Computed values

When Cd2Zn3S3Se2 (#160) is calculated with MACE-MPA-0+D3(BJ) (machine-learned potential), the C44 is 16.43 GPa, the Poisson's ratio from the Hill-averaged bulk and shear moduli is 0.351, the speed of sound (longitudinal, polycrystalline) is 4.309 km/s, the transverse acoustic velocity vT in polycrystalline form is 2.064 km/s and the Debye temperature ΘD from the average sound velocity is 242.7 K.
When Ga3NAs2 (#156) is calculated with PET-MAD-S 1.6 (machine-learned potential), the average volume per atom is 19 Å^3/atom.
When Pt2GeSi (#26) is calculated with DFT-PBE, the N(E) within ~0.4 eV of EF is 0.267 states/eV per atom.
We ran DFT-PBEsol on RbSn3 (0001) (#194) (film thickness 8.1 Å) and found that its mean NN distance is 3.122 Å, its geometric slab thickness excluding atomic radii is 6.325 Å and its minimum nearest-neighbour distance is 2.942 Å.
When a 2D sheet of SnPt2S3Se3 (#8) (1-layer-thick film) is calculated with PBE+D3(BJ) (remark: doubtful), the EA is 4.5 eV.
We ran DFT-PBEsol on a neutral Ge-on-Mg antisite in MgGeN2 (P3m1) (under +1.6% of biaxial strain in the (0001) plane (on the ordered crystal's own axes), 36-atom cell, from the pure elements) and found that its formation enthalpy is 1.6 eV.
When Si_{Al} in A15 V3Al (1-in-8 replacement) is calculated with r2SCAN+rVV10 (remark: doubtful), the N(E) within ~0.4 eV of EF is 1.178 states/eV per atom and the electron spin polarization in an energy window around EF is -19.19 %.
When MnBi (11-20) (#194) (film thickness 8.3 Å) is calculated with DFT (LDA), the mean NN distance is 2.725 Å, the geometric slab thickness excluding atomic radii is 6.372 Å and the minimum nearest-neighbour distance is 2.722 Å.
We ran rev-vdW-DF2 on a 2D sheet of Ge2SSe (#11) (number of layers: 4) (remark: doubtful) and found that its cleavage energy Ecl is 0.4 J/m^2.
We ran DFT-PBE on WGeSi (100) (#12) (film thickness 12.4 Å) and found that its N(E) within ~0.2 eV of EF is 0.452 states/eV per atom.
When a sheet of ZrNCl (R-3m) (2 layers) is calculated with rev-vdW-DF2, the E_vac − E_VBM is 6.8 eV.
When Ba3Cd2Sb4 (010) (#12) (film thickness 9.9 Å) is calculated with DFT-PBE, the mean NN distance is 3.033 Å, the geometric slab thickness excluding atomic radii is 7.840 Å and the minimum nearest-neighbour distance is 2.814 Å.
We ran DFT-PBE on P_{C} in Nb2C (#164) (1-in-9 replacement) and found that its substitution energy is 1.0 eV.
We ran r2SCAN+D3(BJ) on a 2D sheet of MgCl2 (#51) (number of layers: 2) and found that its effective mass of electrons is 0.38 m₀.
When Fe (001) (#225) (film thickness 3.4 Å) is calculated with DFT-PBEsol (remark: doubtful), the mean NN distance is 2.252 Å, the geometric slab thickness excluding atomic radii is 1.475 Å and the minimum nearest-neighbour distance is 2.252 Å.
We ran DFT (LDA) on a 2D sheet of BN (#42) (number of layers: 2) and found that its calculated bandgap energy is 3.9 eV. Experiment gives BN (hexagonal, P63/mmc) a band gap of 5.9 eV (monolayer, 298 K, approximate value).
We ran DFT-PBE on Mg2SnGeN4 (Pc) and found that its density ρ is 4.664 g/cm³, its mean NN distance is 1.983 Å, its unit-cell parameter a is 5.382 Å, its lattice constant b is 6.819 Å, its cell parameter along the c axis is 5.743 Å and its ∠(a, c) of the conventional cell is 90.02 deg.
We ran DFT-PBE on Nb2WCN2 (010) (#38) (film thickness 7.3 Å) and found that its workfunction is 4.2 eV.
When Sr2CN2Cl2 (100) (#12) (film thickness 9.5 Å) is calculated with DFT-PBEsol, the E_vac − E_VBM is 4.7 eV.
We ran DFT-PBE on CaCdF4 (#59) and found that its Debye temperature ΘD from the average sound velocity is 371.4 K.
We ran DFT-r2SCAN on zincblende SnGe (110) (6.5 Å thick hydrogen-passivated film) and found that its calculated bandgap energy is 1.2 eV.
When a neutral Zn vacancy in Hg2ZnS3 (P3m1) (24-atom cell, from the pure elements) is calculated with DFT-PBE, the formation enthalpy is 3.3 eV.
We ran DFT-PBE on Ga_{Pt} (site 1 of 3) in Pt3NiSi4 (#6) (Ga doping level: 8.33%) and found that its N(E) within ~0.4 eV of EF is 0.319 states/eV per atom.
When neutral Mg_{La} (10-fold site) in La4MgOS6 (#186) (24-site supercell) is calculated with rev-vdW-DF2 (remark: doubtful), the total spin magnetic moment of the cell is 0.004 μ_B and the highest spin moment of any atom is 0.000 μ_B.
When a thin film exposing the (100) face of In2AlN3 (thickness t ≈ 10 Å (ordered-cell indices), Sb substitution at the outermost In sites) is calculated with DFT-PBEsol, the EA is 3.2 eV.
We ran DFT-PBE on a thin film exposing the (0001) face of Zn (thickness ~7 Å, Al replacing the outermost Zn atoms) and found that its workfunction is 3.7 eV.
We ran r2SCAN+D3(BJ)-ATM on Ga2AlAs3 (100) (#44) (film thickness 8.0 Å) and found that its E_vac − E_VBM is 5.4 eV.
We ran DFT-PBEsol on neutral Va_{Ga} (site 1 of 2) in InGaAlN3 (#156) (relative to the pure elements, supercell of 36 atoms) and found that its formation enthalpy is 7.4 eV.
When In3GaP4 (P-43m) is calculated with PBEsol+D3, the average volume per atom is 24 Å^3/atom.
When In2SeS (#160) is calculated with PET-MAD-S 1.6+D3(BJ) (machine-learned potential), the modulus of rigidity (Hill average) is 16.34 GPa, the Young's modulus (Voigt–Reuss–Hill average) is 41.72 GPa, the C11 is 75.69 GPa, the C12 is 26.97 GPa, the C13 is 13.52 GPa and the C33 is 40.07 GPa.
When the (100) surface of HfCoNiSi2 (I-4m2) (5.6 Å film) is calculated with vdW-DF-cx, the workfunction is 4.5 eV.
When PdSeS (010) (#29) (film thickness 11.4 Å) is calculated with DFT-PBEsol, the surface energy γ is 0.6 J/m^2.